Formula	Symmetry	Case	Theory	Near-Fermi-level density of states (DOS, window half-width ≈ 0.4 eV) [states/eV per atom]
BiInPt₅	P4/mmm	neutral Pt vacancy (12-fold site), 28-atom cell	DFT (r2SCAN)	0.391